{"compound": "UB2O6", "space_group": "#15", "system": "ultrathin sheet, 1-layer", "method": "rVV10", "ionization energy [eV]": 8.13}
{"compound": "rutile-type SiO2", "system": "(101) slab, film 9.0 angstroms in thickness", "method": "HSEsol", "ionization energy [eV]": 8.22, "experiment": "SiO2 (amorphous): ionisation energy = 9.4 eV"}
{"compound": "lead tin telluride PbSnTe2", "space_group": "#166", "system": "(11-20) slab, film 9.0 angstroms in thickness", "method": "DFT-LDA", "ionization energy [eV]": 4.78}
{"compound": "Li2PbGeSe4", "space_group": "I-42m", "system": "(100) surface, 3.4 Å film", "method": "WC", "ionization energy [eV]": 5.47}
{"compound": "PbFAt", "space_group": "#129", "system": "ultrathin sheet, 2-layer", "method": "HSE06 hybrid DFT", "ionization energy [eV]": 6.50}
{"compound": "tungsten tin sulfide W4SnS10", "space_group": "#8", "system": "ultrathin sheet, 2-layer", "method": "HSE06+D3(BJ)", "remark": "doubtful", "ionization energy [eV]": 5.75}
{"compound": "UTi2O6", "space_group": "C2/m", "system": "(010) surface, 7.5 Å film", "method": "r2SCAN meta-GGA", "ionization energy [eV]": 3.85}
{"compound": "SiGeO4", "space_group": "#65", "system": "(010) slab, film 12.3 angstroms in thickness", "method": "r²SCAN+rVV10", "ionization energy [eV]": 8.16}
{"compound": "potassium praseodymium telluride KPrTe2", "space_group": "#166", "system": "(11-20) slab, film 4.6 angstroms in thickness", "method": "GGA-PBEsol", "ionization energy [eV]": 4.17}
{"compound": "silver aluminum telluride AgAlTe2", "space_group": "#31", "system": "(110) slab, film 7.9 angstroms in thickness", "method": "GGA-PBEsol", "remark": "doubtful: this method may have relaxed the cell to another structure than the given one", "ionization energy [eV]": 5.43}
{"compound": "hafnium tin sulfide HfSn2S6", "space_group": "#12", "system": "ultrathin sheet, 1-layer", "method": "HSE06@PBE", "ionization energy [eV]": 7.21}
{"compound": "Pt2S3Se", "system": "S-site Te (site 1 of 3) in a sheet, doped with 5.56% tellurium", "method": "r2SCAN meta-GGA", "remark": "doubtful", "ionization energy [eV]": 6.15}
{"compound": "TlOCl", "space_group": "#59", "system": "ultrathin sheet, 1-layer", "method": "HSE06+D3", "ionization energy [eV]": 8.37}
{"compound": "HgZn4SeTe4", "space_group": "#160", "system": "(11-20) slab, film 6.4 angstroms in thickness", "method": "WC", "ionization energy [eV]": 5.34}
{"compound": "hafnium titanium tin sulfide HfTiSnS6", "system": "neutral Ti vacancy in a sheet, calculated in a cell of 36 atoms", "method": "GGA-PBEsol", "ionization energy [eV]": 6.31}
{"compound": "indium aluminum phosphide InAlP2", "space_group": "#122", "system": "(110) slab, film 8.0 angstroms in thickness", "method": "vdW-DF-cx", "ionization energy [eV]": 5.61}